Calculated properties

1. Ca1 Mg6 Zn6 [Immm, no. 71]: r2SCAN volume per atom 18.6 Å³ per atom
2. Cs1 F6 Na1 Ti1 [Pbcm, no. 57]: r2SCAN bulk-to-shear modulus ratio 2.48, longitudinal acoustic velocity 3.73 km/s, vt 1.91 km/s, mean acoustic wave velocity 2.14 km/s, TD 250 K, glass limit of κ_lat 0.65 W/m-K
3. LiTaO3 [P4/mbm]: r2SCAN shifted to the HSE06 gap static refractive index n(0) 2.10, clamped-ion dielectric permittivity ε(∞) 4.39, refractive index at 589 nm 2.16, Δn (long-wavelength limit) 0.008, birefringence at 589 nm 0.010, Abbe value 25; vs measured: LiTaO3 (R3c): refractive index = 2.175 (single crystal, at 589 nm), electronic permittivity = 4.75 (single crystal, at 500 nm, along c, square of index near 500 nm, not long-wavelength limit), size of the birefringence = 0.006 (single crystal, at 589 nm)
4. Fe1 Fr1 Se2 [C2/c, no. 15]: r2SCAN+rVV10 me* along c 2.1 m0, effective mass of electrons normal to the (100) plane 9.3 m0, effective mass of electrons along the crystallographic b axis 26 m0
5. NaAgIrF6 [P-31c]: r2SCAN average partial charge on sodium by Bader partitioning 0.91 e, average partial charge on silver by Bader partitioning 0.88 e, average partial charge on iridium by Bader partitioning 2.12 e, average partial charge on fluorine by Bader partitioning -0.65 e
6. Rb2 Tb1 Te4 Tm1 [P2/m, no. 10]: r2SCAN+rVV10 average partial charge on rubidium by Bader partitioning 0.77 e, average partial charge on terbium by Bader partitioning 1.79 e, average partial charge on thulium by Bader partitioning 1.82 e, average partial charge on tellurium by Bader partitioning -1.29 e
7. In2 Sb1 Te1 [P4/mmm, no. 123], 121Sb Mössbauer effect: r2SCAN+rVV10 Sb isomer shift δ (vs. InSb) -0.81 mm/s, quadrupole coupling eQV_zz at the Sb site -0.68 mm/s
8. Cl8 Li3 Mn1 Na3 [R-3m, no. 166]: r2SCAN+U average electron effective mass 18.00 m0
9. Cu2 Ir1 [C2/m, no. 12]: r2SCAN n(Ir 5d) per atom summed over filled states 8.0, DOS-weighted average of E − EF over occupied Ir 5d states -3.58 eV, n(Cu 3d) per atom summed over filled states 9.8, DOS-weighted average of E − EF over occupied Cu 3d states -2.86 eV
10. LaNiIn [P-62m]: r2SCAN avg. Bader vol. (La) 22.8 Å^3, avg. Bader vol. (Ni) 20.0 Å^3, avg. Bader vol. (In) 24.2 Å^3
11. La2 Pd1 Sb2 [P6_3mc, no. 186]: r2SCAN+rVV10 solar-weighted absorptance of an optically thick sample 56 %, VLT (10 nm film) 36 %, hyperbolic bandwidth 0.00 eV, avg. Im ε_inter for λ from 800 to 2500 nm 11
12. C22H20CoN6O10 [P-1, no. 2]: r2SCAN+rVV10 minimum oxygen–hydrogen bond distance d_min 0.98 Å, minimum carbon–hydrogen bond distance d_min 1.08 Å, minimum nitrogen–hydrogen bond distance d_min 1.08 Å, minimum carbon–oxygen bond distance d_min 1.22 Å, minimum carbon–nitrogen bond distance d_min 1.32 Å, minimum C–C interatomic distance 1.35 Å
13. Ba4Zn3 [R-3m]: r2SCAN D(EF) 0.98 per eV per atom
14. Br5 Cs4 Rb1 [Immm, no. 71]: r2SCAN+rVV10 effective electron mass in the a direction 0.38 m0, effective mass of electrons along the crystallographic b axis 0.39 m0, me* along c 0.39 m0
15. Co6 Ge6 Tm1 [P6/mmm, no. 191]: r2SCAN volume per atom 13.2 Å³ per atom
16. C3H9AsN6O4 [P-1, no. 2]: r2SCAN + spin-orbit coupling valence-band spin-splitting energy 0.00 meV, VB spin-splitting coefficient α 0.00 eV Å, spin-orbit-induced spin splitting in the conduction band 0.00 meV, k-linear conduction-band spin-splitting coefficient 0.00 eV Å
17. Cr1 S3 Ti1 [R-3, no. 148]: r2SCAN average partial charge on chromium by Bader partitioning 1.38 e, average partial charge on titanium by Bader partitioning 1.76 e, average partial charge on sulfur by Bader partitioning -1.04 e
18. C18H14MnN8O4 [P-1, no. 2]: r2SCAN+rVV10 avg. Bader vol. (Mn) 9.8 Å^3, avg. Bader vol. (C) 9.4 Å^3, avg. Bader vol. (O) 15.7 Å^3, avg. Bader vol. (N) 21.2 Å^3, avg. Bader vol. (H) 5.5 Å^3
19. P1 Pd4 [I4_1/a, no. 88]: r2SCAN interband ε2 at 3 eV 10, interband ε2 at 5 eV 6.0
20. Ca4 Pd2 Pt1 [R-3m, no. 166]: r2SCAN plasma energy ħω_p 3.22 eV, r.m.s. Fermi speed 4.48 ×10⁵ m/s, electrical resistivity times electron MFP 21.8 ×10⁻¹⁶ Ω m², smallest principal plasma frequency 3.20 eV, highest plasma frequency ωp in any direction 3.27 eV, ρ × λ (best axis) 21.2 ×10⁻¹⁶ Ω m²
21. Cr1 S4 Ti2 [C2/m, no. 12]: r2SCAN largest local spin moment inside an integration sphere 3.10 μ_B
22. CdInAlTeSe3 [P1]: r2SCAN+rVV10 electron density-of-states effective mass 0.18 m0, Nc at room temperature 2e+18 cm^-3, energy difference between the first and second conduction bands 0.92 eV, hole eff. mass 0.52 m0, hole density-of-states effective mass 0.92 m0, effective DOS Nv (T = 300 K) 2.2e+19 cm^-3
23. Cs2 Hg3 I8 [Cm, no. 8]: r2SCAN+rVV10 minimum mercury–iodine bond distance d_min 2.71 Å, minimum cesium–iodine bond distance d_min 3.85 Å
24. Co1 La2 Ru2 [Immm, no. 71], 99Ru Mössbauer effect: r2SCAN Ru IS vs. Ru metal 0.09 mm/s, quadrupole coupling eQV_zz at the Ru site -0.85 mm/s, electric field gradient Vzz at Ru -11.0 ×10²¹ V/m², ηQ(Ru) 0.39